Calculated properties

When Cs2PtCl6 in Fm-3m (-0.75% uniaxial strain along [001]) is calculated with SevenNet-l3i5 (machine-learned potential), the total energy per atom referenced to zero strain is 0.051 meV per atom and the applied uniaxial stress (σ > 0 for tension) is -0.066 GPa.

We ran PBEsol on Fe3Ni4 in C2/m, monoclinic ((100) biaxial strain, ε = -3%) and found that its magnetic moment per atom is 1.5 μB per atom.

When BaPd2P2 in P4/mmm, tetragonal (pressure: 2 GPa) is calculated with PBE, the relative change in volume ΔV/V_0 is -3.042 %.

When CdZnTe2 in Cm (-3% biaxial strain in the (001) plane) is calculated with PBEsol, the average electron effective mass is 0.08 m0.